According to r²SCAN, the BeCdSn<sub>2</sub>P<sub>4</sub>(100) surface in I-4 (11.3 Å film) has a mean distance to the nearest neighbour of 2.323 Å, a distance between the film's outermost nuclei of 11.12 Å and a shortest distance between two atoms of 2.169 Å.
According to GGA-PBEsol, a neutral As-site vacancy (V<sub>As</sub>) in CsSr<sub>2</sub>AsCl<sub>2</sub> in P-6m2 (24-atom cell) has a mean outward shift of the defect site's first shell of neighbours of 0.066 Å and a largest shift of a host atom of 0.157 Å.
According to GGA-PBEsol, an Au dopant on a Cd site (Au<sub>Cd</sub>) in rock salt CdS (1 in 16) has a substitution energy of 1.60 eV.
According to GGA-PBEsol, InGaAl2O6 in Cm has a bulk modulus of 161 GPa.
At the GGA-PBE level, a neutral C-site vacancy (V<sub>C</sub>) (next to 4 Hf and 2 Ti) in Hf<sub>7</sub>TiC<sub>4</sub>N<sub>4</sub> in Pmm2 (32-atom cell) shows a density of states within about 0.4 eV of the Fermi level of 0.260 states/eV per atom.
According to GGA-PBEsol, HfZrPt2Ge2 in P-4m2 has a volume of 19.1 Å³/atom.
According to LDA, the alpha-cristobalite-like CO<sub>2</sub>(100) surface (8.2 Å film) has an ionization energy of 9.15 eV.
At the GGA-PBEsol level, CaPbSnHfO6 in Pmm2 shows a mean distance from Ca to its 8 nearest neighbours of 2.682 Å.
According to PET-OMat-S (machine-learned potential), neutral Li at an interstitial site (Li<sub>i</sub>) in rock salt SrS (32-atom cell, S-rich) has a formation energy of 0.65 eV.
According to rev-vdW-DF2, TaNbP<sub>2</sub> in Imm2 has a computed gap between filled and empty levels of 0.000 eV.
At the GGA-PBE level, the RbBiO<sub>2</sub>(001) surface in C2/c (5.0 Å film) shows an ionization energy of 4.39 eV.
According to LDA, the Mg<sub>2</sub>CdHg<sub>2</sub>S<sub>2</sub>Te<sub>3</sub>(010) surface in Cm (8.7 Å film) has an electron affinity of 4.24 eV.
At the HSE level, the (110) facet of galena (PbS) (10.6 Å film) shows an electron affinity of 4.15 eV. When PbS (Fm-3m) is measured, the electron affinity is 4.6 eV (300 K).
At the PET-OMAD-S (machine-learned potential) level, the LiAg<sub>2</sub>(0001) surface in P-3m1 (6.8 Å film) shows a surface energy of 0.73 J/m2.
At the GGA-PBEsol level, ScCrC<sub>2</sub> in P6<sub>3</sub>/mmc shows a density of states within about 0.4 eV of the Fermi level of 0.468 states/eV per atom.
According to GGA-PBEsol, Mo substituting for W in δ-WN in P-6m2 (25% Mo) has a density of states within about 0.4 eV of the Fermi level of 0.502 states/eV per atom.
According to r²SCAN, ThAlPt<sub>2</sub> in Cmcm (remark: doubtful: the cell and its end members may not have kept one structure) has an energy of mixing from ThPt3 and ThAl3 in the P63/mmc structure of -213.8 meV/atom.
At the WC level, Si4Ge3Sn in P3m1 shows a density of states within about 0.4 eV of the Fermi level of 0.085 states/eV per atom.
According to HSE, the B1 MgSe(110) surface (7.8 Å film) has a computed smallest direct gap of 2.163 eV. When bulk MgSe (zinc blende, F-43m) is measured, the band gap is 4.05 eV (300 K).
At the MACE-MPA-0 (machine-learned potential) level, an Al dopant on a Sn site (Al<sub>Sn</sub>) in CdSnAs<sub>2</sub> in R-3m (1 in 7) shows a substitution energy of -0.29 eV.
At the HSE level, a sheet of HfS2 in P63/mmc (4 layers) shows a computed band gap of 1.01 eV. In experiments on bulk HfS2 (P-3m1), the band gap is 1.96 eV (indirect).
At the GGA-PBE level, vaesite (NiS<sub>2</sub>) shows a density of states within about 0.4 eV of the Fermi level of 0.761 states/eV per atom.
At the WC level, a Sb dopant on a Te site (Sb<sub>Te</sub>) in a sheet of Ga<sub>2</sub>TeSe (under +0.5% of biaxial strain in its plane, 25% Sb) (remark: doubtful) shows a work function of 5.64 eV.
According to LDA, a neutral Ru-on-Cu antisite defect (Ru<sub>Cu</sub>) (next to 2 Cu and 6 Ru) in Ru<sub>3</sub>Cu<sub>3</sub>Al<sub>2</sub> in R-3m (32-atom cell) has a mean outward shift of the defect site's first shell of neighbours of 0.042 Å and a largest shift of a host atom of 0.111 Å.
At the GGA-PBE level, a neutral In-site vacancy (V<sub>In</sub>) (site 1 of 3) in In<sub>6</sub>AsSb<sub>5</sub> in P-4m2 (24-atom cell) shows a mean outward shift of the defect site's first shell of neighbours of -0.266 Å and a largest shift of a host atom of 0.385 Å.
According to WC, RbZnH<sub>3</sub> in Pm-3m has a computed band gap of 0.00 eV.
At the r²SCAN level, HfZrS<sub>2</sub>Se<sub>2</sub> in Cm (remark: doubtful) shows a mean electron effective mass of 0.59 m_e.
According to GGA-PBEsol, the SiO<sub>2</sub>(010) surface in Cc (4.4 Å film) has a computed band gap of 5.44 eV. When bulk SiO2 (quartz, P3121) is measured, the band gap is 9.0 eV (approximate).
At the r²SCAN level, the MgPdO<sub>2</sub>(10-10) surface in R-3m (4.4 Å film) shows a density of states within about 0.2 eV of the Fermi level of 0.652 states/eV per atom.
At the PET-OMat-S (machine-learned potential) level, pyrite-type RuSe<sub>2</sub> shows a formation energy of -0.41 eV/atom. Measurements on it find a formation enthalpy of -175.3 kJ/mol (298.15 K, weighted average of second- and third-law evaluations, selenium vapour pressure).
According to r²SCAN+SOC, WMoC<sub>2</sub> in Pmm2 has a density of states within about 0.4 eV of the Fermi level of 0.171 states/eV per atom.
At the GGA-PBE level, Nb<sub>4</sub>CNS<sub>2</sub> in P-3m1 shows a lowest optical phonon at the zone centre (negative if imaginary) of 81.19 cm⁻¹.